[r2SCAN] RhBe2 in Fddd: E_form = -0.50 eV/atom
[HSE06] AlZnBS4 in I-4, tetragonal: E_form = -0.87 eV/atom
[r2SCAN] Zn17Mg2 in R-3m, rhombohedral: E_form = -0.02 eV/atom
[HSE06] stannite-type InZn2CuS4: E_form = -0.80 eV/atom
[r2SCAN] La2MgGeO6 in R-3: E_form = -3.12 eV/atom
[r2SCAN+rVV10] MgP2 in Pna21, orthorhombic: E_form = -0.46 eV/atom
[r2SCAN] Bi2O3 in P-421c, tetragonal: E_form = -1.27 eV/atom; vs observed: Bi2O3 (monoclinic, P21/c): formation enthalpy = -574 kJ/mol, or -1.19 eV/atom (298 K)
[r2SCAN] AlNb6C4 in Cmcm, orthorhombic: E_form = -0.61 eV/atom
[r2SCAN+rVV10] ZnRh2La2 in C2/c, monoclinic: E_form = -0.71 eV/atom
[HSE06+D3] SnS2 in Fdd2, orthorhombic: E_form = -0.38 eV/atom; vs observed: SnS2 (P-3m1): formation enthalpy = -153.5 kJ/mol (298 K)
[r2SCAN] Hf4AlP in I422: E_form = -0.76 eV/atom
[r2SCAN+rVV10] TeS2 in R-3m, rhombohedral: E_form = 0.09 eV/atom
[r2SCAN+rVV10] SnHgAg2Te2Se2 in C2, monoclinic: E_form = -0.20 eV/atom
[r2SCAN] TiMg2Sc2 in I4/mmm, tetragonal: E_form = -0.02 eV/atom
[r2SCAN+U] UKO3 in Pm-3m, cubic: E_form = -3.18 eV/atom; vs observed: formation enthalpy = -1522.9 kJ/mol (powder, 298.15 K, solution calorimetry)
[r2SCAN] La4ON2 in R-3m: E_form = -1.79 eV/atom